Calculated properties

* hydroxylated (101) face of α-cristobalite SiO$_{2}$ with 4.9 OH nm⁻² present as single silanols, band of the Ru-N stretch of NH2 bonded to N and Ru (mixed with the skeletal bend at NH bonded to N and Ru; one mode per cell) at the reacting site after the step O-Ru(EtCp)* + N2H4 → O-Ru(NHNH2)* + EtCpH (earlier: Ru(EtCp)(dmpd) binds at O-H and loses dmpd as Hdmpd; dmpd = 2,4-dimethylpentadienyl), 1.6 nm² cell: PBEsol (remark: not checked against measurements; the product may have lower forms; less sure, as it couples to atoms that were held) IR intensity per cell from the dynamic dipole normal to the surface 5.1 km/mol
* zinc-blende aluminium arsenide, germanium-vacancy pair (GeAl–VAl), in the lowest form on its migration path: HSE06 (remark: not checked against measurements) lowest eigenvalue of the elastic dipole tensor in charge state -2, with the Fermi level at the VBM (positive for lattice expansion) -6.1 eV, middle of the three eigenvalues of the elastic dipole P, charge state q = -2, Fermi level pinned at the VBM, P > 0 for expansion -5.8 eV, P$_{1}$ in the -2 charge state for E$_{F}$ = E$_{v}$ (elastic dipole principal values ordered P$_{1}$ ≥ P$_{2}$ ≥ P$_{3}$, positive for dilatation of the crystal) -5.5 eV
* the reaction IrCl(CO)3* → IrCl(CO)2* + CO* on Ir(111) precovered with 21.3 B per nm², 1.03 nm² cell: harmonic transition-state theory on optB88-vdW//rev-vdW-DF2 (remark: the same calculation in rev-vdW-DF2 missed its lab check on clean surfaces' barriers; the surface itself rearranges; an adsorbed state may be short-lived; the barrier may be too high, as the path starts above the reactants' lowest state; the search may have missed a lower arrangement of the layer; may be too fast, as any rise to the separated fragments isn't counted) log10(k$_{f}$/s⁻¹) at 200 °C 6.5, log10(k$_{f}$/s⁻¹) at 300 °C 8.2, log10(k$_{f}$/s⁻¹) at 400 °C 9.3
* second intermediate in the aqueous cleavage of the Ge-Ge bond of Ge(OGeH3)2(GeH3)-GeH3 (a cluster model of germanium under its native oxide) by HF2⁻, 3 further explicit waters, etchant at 1 mol/L, direct path with no adduct; at this point: with the bond broken and a new group on the center: B3LYP-D4/C-PCM Ge-Ge bond distance (bond to the leaving group) 4.702 Å
* Cl substituting for Si at the coincidence NiSi$_{2}$–TiN interface (Si-terminated NiSi$_{2}$(111), N-terminated TiN(111)), one solute atom per 0.88 nm², matched at 7:12 surface cells, rotated by 10.9°, TiN strained by -2.8% and -2.8%: RPBE (remark: not checked against measurements; an idealized interface, with no sites tried inside the TiN; the solute relaxes over 1 Å off that site) energy of the solute at its most stable segregation site minus that on a substitutional site in bulk NiSi$_{2}$ -1.59 eV
* diamond(001)-2×1, otherwise covered with H, reaction BH2* → BH* + H* (decomposition of an adsorbed fragment; the group's H moves to a surface C atom that is bonded to its site) at the two atoms of one dimer (C-BH2 and bare C), 1.01 nm² cell: rev-vdW-DF2//r2SCAN+rVV10 (remark: r2SCAN+rVV10 missed its lab check on barriers; other bonds change too; the surface rearranged as it relaxed) barrier for the reverse reaction 0.72 eV
* iridium(IV) oxide [P4$_{2}$/mnm], gold substitutional on iridium (AuIr): optB86b-vdW on r2SCAN geometries (remark: not checked against measurements) Au impurity formation energy, referenced to bulk Au and bulk Ir 3.37 eV
* a Ge dangling bond (backed by three Si) near the interface of SiO2 on relaxed Si0.75Ge0.25(001), 0.5 Å into the Si0.75Ge0.25 from interface 2, total charge +1, reaction: Ge-H + H on an anion → bare Ge + H2: r2SCAN (remark: one path at one site in one model; may include a change elsewhere in the stack; the same calculation in HSE06 missed its lab check) E$_{saddle}$ w.r.t. isolated dangling bond (q = 0) + H$_{2}$(g) + hole at the Si$_{0.75}$Ge$_{0.25}$ VB edge 0.79 eV, FS energy vs. bare neutral DB, H$_{2}$(g) and a hole at the Si$_{0.75}$Ge$_{0.25}$ VB edge 0.57 eV
* gaseous H3PO4, name: phosphoric acid: G0W0@ωB97X-D3(BJ)//ωB97X-D3(BJ) (remark: not checked against measurements) BE of occupied level 8 (levels counted from the highest, degeneracies grouped) 22.3 eV, BE of occupied level 9 (levels counted from the highest, degeneracies grouped) 30.3 eV, BE of occupied level 10 (levels counted from the highest, degeneracies grouped) 33.0 eV, BE of occupied level 11 (levels counted from the highest, degeneracies grouped) 34.7 eV
* α-aluminium oxide, carbon-gallium pair (CAl–GaAl), charge 0, spin 1/2, about C1 symmetry, nucleus: O with 4 Al at 1.84 to 1.97 Å, 2.57 Å from the atom with the most spin: r2SCAN on HSE06 geometries (remark: this charge is never the stable one; in a test radical the isotropic part was over 25% off the all-electron value) ¹⁷O Fermi contact term -7.65 MHz, electron–nuclear dipolar coupling constant T for ¹⁷O (A∥ = A$_{iso}$ + 2T) -2.94 MHz
* monoclinic zirconium oxide, lanthanum substitutional on zirconium (LaZr): HSE06 (remark: less sure for a partly filled d or f shell; the host's gap may be too narrow; not checked against measurements) ε(+/-) − E$_{v}$ 1.06 eV
* a-InGaZnO (In:Ga:Zn = 5:1:3), Zn atom (bonded to 5 O; 3.47 Å from the defect) at an O vacancy holding one H (charge +1; as H on metal; the missing O was bonded to 2 In and 2 Zn; nearest metals Zn at 1.8 Å, In at 2.2 Å, In at 2.2 Å, Zn at 2.9 Å and Zn at 3.5 Å): r2SCAN (remark: such values missed their lab check; a learned potential made the glass) ⁶⁷Zn quadrupole coupling constant (C_Q) -15.4 MHz, asymmetry parameter η of the electric field gradient tensor 0.89
* amorphous In-Ga-Zn oxide (In:Ga:Zn = 4:1:1), O atom (bonded to 2 In and 1 Ga at 1.96 to 2.11 Å), defect-free, quenched sample 6: HSE06 on r2SCAN geometries (remark: such values missed their lab check; a learned potential made the glass) NQCC C_Q for ¹⁷O 3.40 MHz
* Pca2₁ ZrO$_{2}$ with 6.25% In on cation sites, compensated by vacancies on 1.56% of O sites, (111) film at +2% biaxial strain, one quasi-random Zr30In2O63 cell, lowest unconstrained path found for polarization reversal in 32 formula units: HSE06 on r2SCAN+rVV10 geometries theoretical energy band gap (at the transition state) 5.0 eV
* monoclinic HfO$_{2}$(001), hydroxylated, with 7.6 bridging OH groups per square nanometre, etch step *Hf + *OH + HF(g) + NH3(g) → *Hf-F + H2O(g) + NH3(g) (HF turning OH into H2O, with NH3 as the proton's relay), 1.06 nm² cell: rev-vdW-DF2//r2SCAN+rVV10 (remark: not checked against measurements; a barrierless path may exist; a higher saddle may lie on the way; the saddle covers only a later part of the step) E$_{a}$ from the initial state of the path 0.34 eV, apparent activation barrier relative to the separated reactants -1.48 eV
* a single Ta adatom at a close-packed step of Rh(100): transition-state theory on PBEsol (remark: the same calculation in r2SCAN+rVV10 missed its lab check on barriers) edge-diffusion jump rate per path along the base of the step at 25 °C 0.0028 s⁻¹, edge-diffusion jump rate per path along the base of the step at 100 °C 3.0 s⁻¹, edge-diffusion jump rate per path along the base of the step at 250 °C 8600 s⁻¹, edge-diffusion jump rate per path along the base of the step at 400 °C 710000 s⁻¹